Calculated properties

r2SCAN+rVV10 predicts that NbW2MoS8 (Pmm2) has a width of hyperbolic range of 0.18 eV and a mean interband ε2 from 800 to 2500 nm of 2.6.

r2SCAN gives Y₂Ni₂Te (P-6m2) a net moment of 0.2 μB per atom.

r2SCAN predicts that CoRhIO₆ (P-31c) has an energy of formation of -0.7 eV per atom.

r2SCAN gives Ca₂RhIrN₂ (Pmmm) an energy of formation of -0.7 eV per atom.

r2SCAN+rVV10 gives RbZnBr₃ (Cmc2₁) a mean Bader charge (Rb) of 0.87 e, a mean Bader charge (Zn) of 1.00 e and a mean Bader charge (Br) of -0.63 e.

r2SCAN predicts that Cs₂NaTlF₆ (Fm-3m) has a mean Bader charge (Cs) of 0.92 e, a mean Bader charge (Na) of 0.91 e, a mean Bader charge (Tl) of 1.89 e and a mean Bader charge (F) of -0.77 e.

r2SCAN predicts that ZrPtCu₄ (F-43m) has a states at the Fermi level per eV per atom of its element (Zr 4d) of 0.28, a states at the Fermi level per eV per atom of its element (Pt 5d) of 0.095 and a states at the Fermi level per eV per atom of its element (Cu 3d) of 0.093.

HSE06 predicts that BaZnIrO₅ (C2/c) has a calculated least direct gap of 1.67 eV.

r2SCAN+rVV10 predicts that C₂₄H₂₇NO₆ (P1) has a hole mass (along a) of 1.4 m_e.

r2SCAN+rVV10 gives Rb₅SmO₄ (Pmmn) a distance to the next valence band of 0.03 eV.

r2SCAN+rVV10 gives BaLaAgTe₃ (Cmcm) an electrons per atom (filled shells, Ag 4d) of 9.9, a band centre from the valence band top (filled shells, Ag 4d) of -4.04 eV, an electrons per atom (filled shells, Ba 5p) of 6.0, a band centre from the valence band top (filled shells, Ba 5p) of -13.29 eV, an electrons per atom (filled shells, La 5d) of 1.9 and an electrons per atom (filled shells, La 4f) of 0.2.

r2SCAN gives HfNiCu₄ (F-43m) a reflectance (450 nm) of 41 %, a reflectance (550 nm) of 64 %, a reflectance (633 nm) of 63 % and a reflectance (650 nm) of 61 %.